Calculated properties

According to WC, In₂TeS [Pmn2₁] (remark: doubtful: it includes the strain energy of another functional's geometry) has an energy of formation of -0.36 eV per atom.

According to r2SCAN+SOC, Cd₅Se₃Te₂ [R3m] (remark: doubtful: it includes the strain energy of another functional's geometry) has an energy of formation of -0.66 eV per atom.

At the vdW-DF-cx level, an atomically thin sheet of NbZrHfS₆ [P312] (number of layers: 1) (remark: doubtful: it includes the strain energy of another functional's geometry) shows an energy of formation of -1.48 eV per atom.

According to r2SCAN meta-GGA, Ga₄In₄As₃Sb₅ [Cm] has an energy of formation of -0.27 eV per atom.